crystal  system  functional  remark  result
the reaction Ru(CH2CHCHCH2)(PhEt)* → Ru(cyclo[C(CHCH3)CHCHCHCHCH])(CH2CHCHCH2)* + H* on Ru(0001)  PhEt: ethylbenzene  harmonic transition-state theory on rev-vdW-DF2  this method missed its lab check on barriers; an adsorbate's ring lies on the surface, and has nearly left its metal; the barrier may be far too high, as the path may not begin at the reactant's lowest pose  300 °C reverse rate constant per site at unit coverages, log10(k/s⁻¹) -1.9
dissociation of SiH3N(C(CH3)(NCH(CH3)2))(CH(CH3)2)* into SiH2N(C(CH3)(NCH(CH3)2))(CH(CH3)2)* and H* on Co/Si-terminated CoSi2(110)  -  harmonic transition-state theory on r²SCAN+rVV10//rev-vdW-DF2  the same calculation in rev-vdW-DF2 missed its lab check on barriers; it probably has a faster way to split  300 °C reverse rate constant per site at unit coverages, log10(k/s⁻¹) -5.4; reactive sticking coefficient at 300 °C (log10) -2.9
cleavage of Si3H8* into SiH3SiHSiH3* and H* on the (100) face of Co/Si-terminated CoSi predosed with 1.3 iPr-amd per square nanometre  1.56 nm² cell, iPr-amd: N,N'-diisopropylacetamidinate  harmonic transition-state theory on rev-vdW-DF2  this method missed its lab check on clean surfaces' barriers  300 °C reverse rate constant per site at unit coverages, log10(k/s⁻¹) 12.5; log₁₀ of the reaction probability per gas-surface collision at 300 °C, without blocking by the layer 0.0
bond scission in SiH3SiH* to give SiH3* and SiH* on NiSi(010) with a mixed Ni–Si termination (axis convention b < a < c)  -  harmonic transition-state theory on rev-vdW-DF2  this method missed its lab check on barriers; a pose with a barely broken bond is lower; the saddle has no imaginary mode on a rigid slab; the saddle is mainly another motion than the bond's breaking  300 °C reverse rate constant per site at unit coverages, log10(k/s⁻¹) 7.8
Si2H6* ⟶ SiH3SiH2* + H* on a 17.7 nm⁻² Pt-precovered, Si-terminated PtSi(011) surface (b < a < c)  cell cross-section 1.58 nm^2  harmonic transition-state theory on optB88-vdW//rev-vdW-DF2  the same calculation in rev-vdW-DF2 missed its lab check on clean surfaces' barriers; a pose with a barely broken bond is lower; an adsorbed state may be short-lived; no saddle, as the path falls straight to the products; may be too fast, as any rise to the separated fragments isn't counted; a reactant or product has no intact minimum  300 °C reverse rate constant per site at unit coverages, log10(k/s⁻¹) 0.7
reaction CHC* → CH* + C* on Ru/Si-terminated CsCl-type RuSi(110) precovered with 14.4 Si per nm²  cell cross-section 0.97 nm^2  harmonic transition-state theory on r²SCAN+rVV10//rev-vdW-DF2  the same calculation in rev-vdW-DF2 missed its lab check on clean surfaces' barriers; the surface itself rearranges; an adsorbed state may be short-lived  300 °C reverse rate constant per site at unit coverages, log10(k/s⁻¹) -11.0